## SnGeSeTe, freestanding sheet
rev-vdW-DF2 results
remark: doubtful
electron affinity: 4.4 eV

## hexagonal Mn2Nb (space group P6_3/mmc, #194), uniaxial strain ε = -0.5% along [11-20]
GGA-PBE results
magnetization M: 0.2 μB per atom